Simulation summary

compound  symmetry  system  method  isotropic ¹³C hyperfine coupling a [MHz]  axial ¹³C hyperfine coupling b (A∥ = a + 2b) [MHz]  net spin on the atom (in its Voronoi cell) [electrons]  net s spin on the atom (in its PAW sphere) [electrons]  net p spin on the atom (in its PAW sphere) [electrons]
α-quartz silica  P3221  complex formed by C replacing O and C replacing O, charge -1, spin 1/2, about C1 symmetry, nucleus: C with 1 C at 1.48 Å and 2 Si at 1.80 to 1.81 Å, part of the defect and with the most spin  hybrid DFT (HSE06)  22.8  34.1  0.380  0.009  0.177